First-principles data

Formula  Case  Theory  Average length of the Ir–C bonds [Å]  Shortest nonbonded H...H distance between molecules [Å]  Intermolecular d_min(C···H) [Å]  Shortest nonbonded C...C distance between molecules [Å]
solid Ir(C10H16)(C5Me5) (C10H16 has SMILES CC1=C(C)C(C)C(C)=C1C)  molecular crystal, space group Pbca, 8 formula units per primitive cell, hypothetical packing copied from the Rh analogue  rev-vdW-DF2  2.195  2.17  2.79  3.67